With GGA-PBEsol, we obtain for MgAl2Se2S2 (C2) (1 + 1 superlattice) an incompressibility of 38 GPa.
Calculations on Eu2HFCl2 (P-4m2) (1 + 1 superlattice) with SevenNet-0 (machine-learned potential) yield an incompressibility of 45 GPa.
Calculations on Ge2HfZrO6 (Pm) (1 + 1 superlattice) with SevenNet-l3i5 (machine-learned potential) yield an incompressibility of 104 GPa.
With GGA-PBEsol, we obtain for Hf2Au2InGa (R3m) (1 + 1 superlattice) an incompressibility of 132 GPa.
Calculations on Sc4Co3Ga (P4/mmm) with MACE-MPA-0 (machine-learned potential) yield an incompressibility of 101 GPa.
Calculations on MoCo3Pt4 (I4/mmm) with EAM (force field) yield an incompressibility of 235 GPa.
Calculations on Sc4Ir2CoNi (R-3m) (1 + 1 superlattice) with MACE-MPA-0 (machine-learned potential) yield an incompressibility of 140 GPa.
With HSE, we obtain for damiaoite (PtIn2) an incompressibility of 105 GPa.
With SevenNet-l3i5 (machine-learned potential), we obtain for La2TeSO2 (Aem2) (2 + 2 superlattice) an incompressibility of 69 GPa.
With MACE-MPA-0 (machine-learned potential), we obtain for ZrScCu4Ag6 (Pmm2) (1 + 1 superlattice) an incompressibility of 105 GPa.
Calculations on Cu2SnSTe2 (Imm2) with PET-OMat-S (machine-learned potential) yield an incompressibility of 51 GPa.
With PET-OMAD-S (machine-learned potential), we obtain for ordered Ba0.5Ca0.5Si2 (P6/mmm) (2 + 2 superlattice) an incompressibility of 55 GPa.